rutile TiO2, point defect Ir_Ti, charge +1, spin 1, about D2h symmetry, nucleus: Ti with 6 O at 1.88 to 2.05 Å, 3.61 Å from the atom with the most spin, mean of 4 alike by HSE (remark: hardly checked against measurements for such a metal) → principal value of A(⁴⁷Ti) with the smallest magnitude 0.03 MHz, ⁴⁷Ti principal hyperfine coupling constant (intermediate in magnitude) 0.07 MHz, principal titanium-47 hyperfine parameter of greatest magnitude -0.78 MHz, core correction A1c to the isotropic ⁴⁷Ti HFCC 0.08 MHz
tetragonal SrTiO3 (space group I4/mcm), Al on Ti's site next to interstitial H, charge +1, spin 1/2, about C1 symmetry, nucleus: Ti with 6 O at 1.84 to 2.17 Å, 2.17 Å from the atom with the most spin by HSE (remark: some of the distortion may be the host's own) → principal value of A(⁴⁷Ti) with the smallest magnitude 0.30 MHz, ⁴⁷Ti principal hyperfine coupling constant (intermediate in magnitude) 1.14 MHz, principal titanium-47 hyperfine parameter of greatest magnitude 1.35 MHz, core correction A1c to the isotropic ⁴⁷Ti HFCC -0.44 MHz